1. In<sub>7</sub>P<sub>5</sub>As<sub>2</sub> (I-4m2, tetragonal), under biaxial strain of +4.5% in the (100) plane, other dimensions fixed: HSE06 calculated E<sub>g</sub> (direct) 0.359 eV
2. lithium orthothiostannate (I-42m, tetragonal): GGA-PBEsol bulk elastic modulus 22 GPa
3. ZnMnSrAs (P4/nmm, tetragonal): HISS density of states N(E) averaged over approximately E<sub>F</sub> ± 0.2 eV 0.354 states/eV per atom, spin polarisation near the Fermi level -36.10 %, largest local magnetic moment (spin contribution) 4.495 μ_B
4. AlIrNbLi (P-42m, tetragonal), (100) plane strained biaxially by -1.6%: LDA density of states N(E) averaged over approximately E<sub>F</sub> ± 0.4 eV 0.255 states/eV per atom
5. Co<sub>6</sub>SiSb (P4/mmm, tetragonal), uniaxial [001] strain of -2.25%, laterally clamped: GGA-PBEsol magnetic moment 0.18 Bohr magnetons per atom
6. HgBe<sub>2</sub>SSe<sub>2</sub> (Cmc2<sub>1</sub>, orthorhombic): r²SCAN Θ<sub>D</sub> (elastic) 318.0 K
7. Bi<sub>2</sub>GaBa<sub>7</sub>O<sub>2</sub> (I4/mmm, tetragonal): MACE-MPA-0 (machine-learned potential) (remark: without LO-TO splitting) maximum zone-center phonon frequency (no LO-TO splitting) 181 cm-1
8. Y2Pt4CdGa (P-3m1): HSE06 calculated E<sub>gap</sub> 0.00 eV
9. delafossite silver aluminium oxide (R-3m, rhombohedral), -0.75% uniaxial strain parallel to [11-20]: GGA-PBEsol median of the optical transition energies 4.838 eV, E<sub>strained</sub> − E<sub>unstrained</sub> 0.596 meV atom⁻¹, σ (uniaxial, tension positive) -2.098 GPa
10. Sc<sub>4</sub>La<sub>2</sub>Sb<sub>2</sub>S (Cm, monoclinic): r²SCAN calculated E<sub>gap</sub> 0.00 eV
11. C<sub>2</sub>H<sub>7</sub>N<sub>3</sub>S<sub>2</sub> (P-1, triclinic), at 1 gigapascals: PBEsol+D3 calculated E<sub>gap</sub> 1.38 eV
12. Ti<sub>5</sub>Sc<sub>3</sub>P<sub>8</sub> (R-3m, rhombohedral): r²SCAN density of states N(E) averaged over approximately E<sub>F</sub> ± 0.4 eV 0.512 states/eV per atom
13. Ag2ZnSiO4 (I-4): AM05 E<sub>f</sub> -1.44 eV per atom
14. PtFeHfSi<sub>2</sub> (I-4m2, tetragonal): PET-OMat-S (machine-learned potential) lowest q = 0 optical phonon frequency ν<sub>opt</sub> (minus sign if imaginary) 85.70 cm-1
15. TaMnPd6 (P4/mmm), at 10 GPa: r²SCAN v<sub>t</sub> (polycrystal) 2.839 km s⁻¹, Θ<sub>D</sub> (elastic) 389.1 K
16. Sc<sub>2</sub>O<sub>2</sub>Se (P-3m1, trigonal): SevenNet-l3i5 (machine-learned potential) E<sub>f</sub> -2.92 eV per atom
17. In<sub>6</sub>PSb<sub>5</sub> (Pmm2, orthorhombic): PBE0 (remark: doubtful) calculated E<sub>g</sub> (direct) 0.695 eV
18. TaNaO<sub>2</sub> (P6<sub>3</sub>/mmc, hexagonal): r²SCAN calculated E<sub>gap</sub> 1.72 eV
19. AgGe<sub>2</sub>P<sub>3</sub> (Imm2, orthorhombic): r²SCAN calculated E<sub>gap</sub> 0.00 eV
20. GaMn<sub>3</sub> (Fm-3m, cubic): PET-OMat-S (machine-learned potential) (remark: not the ground state) E<sub>f</sub> -0.07 eV per atom
21. NiAs-type PtSb (P6<sub>3</sub>/mmc, hexagonal): PET-OMat-S (machine-learned potential) Hill shear modulus 23.76 GPa, VRH Young's modulus 66.82 GPa, single-crystal elastic constant C11 149.9 GPa, single-crystal elastic constant C12 96.37 GPa, single-crystal elastic constant C13 100.4 GPa, single-crystal elastic constant C33 173.2 GPa
22. magnesium hexafluorostannate (Fm-3m, cubic): GGA-PBEsol E<sub>f</sub> -2.92 eV per atom
23. InYSe<sub>3</sub> (R3m, rhombohedral): LDA (VWN) calculated E<sub>gap</sub> 0.53 eV
24. A15 IrNb<sub>3</sub>, -1% uniaxial strain parallel to [111]: GGA-PBEsol density of states N(E) averaged over approximately E<sub>F</sub> ± 0.2 eV 0.677 states/eV per atom, E<sub>strained</sub> − E<sub>unstrained</sub> 1.239 meV atom⁻¹, σ (uniaxial, tension positive) -2.310 GPa
25. AlCu<sub>4</sub>Sc<sub>5</sub> (P4/mmm, tetragonal), +4.5% uniaxial strain parallel to [100]: HSE06 atomic volume 18.1 A^3/atom
26. LaCdPS (R-3m): r²SCAN atomic volume 25.0 A^3/atom
27. Cu2CrI6 (R3): HSE06 calculated E<sub>gap</sub> 0.00 eV
28. Zn<sub>4</sub>CdMgSe<sub>6</sub> (P3m1, trigonal): SevenNet-l3i5 (machine-learned potential) bulk elastic modulus 50 GPa
29. NbVO<sub>4</sub> (C2/c, monoclinic): r²SCAN atomic volume 10.1 A^3/atom
30. Co<sub>5</sub>IrTaTi (Pmm2, orthorhombic): GGA-PBEsol E<sub>f</sub> -0.36 eV per atom
31. ZnPb<sub>4</sub>S<sub>4</sub>Se (R3m, rhombohedral): r²SCAN theoretical density 5.751 g cm⁻³, average nearest-neighbour interatomic distance 2.652 Å, lattice parameter along the a axis 4.053 Å, lattice constant c 67.08 Å, average nearest-neighbor distance at the 4-coordinate Pb site 2.898 Å
32. InAl<sub>2</sub>Cu<sub>4</sub>BS<sub>8</sub> (C2, monoclinic), (001) plane strained biaxially by +0.5%: HSE06 calculated E<sub>g</sub> (direct) 2.656 eV